Formula; Space group; Case; Method; Result
Pt3CuAl2; P3m1; +3.6% (0001) biaxial strain; GGA-PBEsol; "electronic DOS in a window of about ±0.2 eV centered on the Fermi energy 0.514 states/eV per atom; E(ε) − E(0) 29.22 meV/atom; mean biaxial stress (tension positive) 8.190 GPa"
HfMo4; R-3m; -; DFT-LDA; electronic DOS in a window of about ±0.2 eV centered on the Fermi energy 0.523 states/eV per atom